Computed values

a-Si81H19 (ρ = 2.246 g/cm³) | r2SCAN+rVV10 (remark: a learned potential made the glass; this method failed its lab check; its conductivities tend to be low) | κ_AF(300 K) 0.617 W/m-K | coefficient of thermal diffusivity at room temperature 0.352 mm²/s